With rev-vdW-DF2, we obtain for the band of the bend of OH bonded to Hf and Zr (mixed with the bend of OH bonded to Zr; the 3rd highest in wavenumber of 3 such; one mode per cell) at the reacting site after the step O-HfCl3* + H2O → O-HfCl2(OH)* + HCl (earlier: HfCl4 binds at O-H and loses Cl as HCl) on hydroxylated m-ZrO2(-111) surface at a bridging OH coverage of 4.5 nm⁻² (1.3 nm² cell) (remark: not checked against measurements; the product may have lower forms) an IR intensity per cell with the field normal to the surface of 0.2 km/mol.
With LAK on r2SCAN geometries, we obtain for a Ga atom (bonded to 4 O; 2.79 Å from the defect) at an O vacancy holding one H (charge +1; as H on metal; the missing O was bonded to 1 In and 2 Ga; nearest metals Ga at 1.6 Å, In at 2.5 Å, Ga at 2.8 Å, Ga at 2.8 Å and In at 3.2 Å) in non-crystalline In–Ga–Zn oxide with [In]:[Ga]:[Zn] = 2:3:1 (remark: such values missed their lab check; a learned potential made the glass; includes a lasting rearrangement of the glass; the sign means little, as η is near 1) a quadrupole interaction constant C_Q of the ⁷¹Ga nucleus of -9.4 MHz.
Calculations on a substitutional Zr atom in Re in P63/mmc with RPBE on r2SCAN geometries (remark: not checked against measurements) yield an E_sol(Zr) vs. bulk Zr of 1.08 eV.
With r2SCAN, we obtain for a Zn atom (bonded to 4 O; 3.35 Å from the defect) at interstitial H (charge +1; as a hydroxyl; nearest metals In at 2.5 Å, Zn at 2.5 Å, Zn at 2.5 Å, Ga at 2.8 Å and Zn at 3.1 Å) in glassy InGaZnO4 (remark: such values missed their lab check; a learned potential made the glass) a ⁶⁷Zn quadrupole coupling constant (C_Q) of -29.5 MHz and an asymmetry parameter of the nuclear quadrupole interaction of 0.47.
With r2SCAN+rVV10, we obtain for a Ni atom (bonded to 4 C, and to 2 Al and 2 Ru of the surface) of intact adsorbed NiCp2 on clean (110) surface of RuAl (coverage 1.00 per nm²) (remark: partly dissociated, with a bond stretched by over 18%) a smallest bonded Ni–C distance of 2.01 Å, a longest Ni–C bond of 2.20 Å, a shortest Ni(adsorbate)–Al(surface) bond length of 2.33 Å, a longest Ni–Al(surf) bond length of 2.42 Å, a shortest Ni(adsorbate)–Ru(surface) bond length of 2.57 Å and a longest Ni–Ru(surf) bond length of 2.61 Å.
With PBE0-D3(BJ)//ωB97X-D3(BJ), we obtain for the gas-phase dissociation IrCp(CO)(NCMe) → IrCp(NCMe) + CO (NCMe: acetonitrile) (remark: not checked against measurements) a dissociation energy at 0 K of 1.86 eV.
With r2SCAN, we obtain for Zn2SnO4 (P4122) with W on 3.12% of the Zn sites (7.7×10²⁰ cm⁻³) (periodic array of neutral dopants, site beside 6 O, at the undoped r2SCAN lattice, site symmetry 2) (remark: the same calculation in HSE06 missed its lab check) a spin-orbit-induced relative change in m*_opt of the undoped host at equivalent rigid-band electron doping of 0.0 %.
Calculations on the breaking of the Mo-O bond in a cluster model of MoO3, MoO2(OH)-OMoO2OH, on reaction with F⁻ in the aqueous phase (6 further explicit waters, etchant at 1 mol/L, a path on which the metal first binds the new group) with LC-ωPBE-D3(BJ)/SMD//B3LYP-D4 (remark: this method missed its lab check; rough, as its top isn't a saddle; the metal has fewer neighbors than in many solids, so may react far more easily than its film; the metal may hold too few waters; ωB97M-V's barriers on metals are below measured ones; forms with a further bridge, which can be much lower, were left out) yield a maximum Gibbs energy rise from the reactants or any minimum to a later transition state at 25 °C of 37.5 kJ/mol and a log10 of the Eyring rate constant per bond (s⁻¹) at 25 °C and 1 M etchant of 6.2.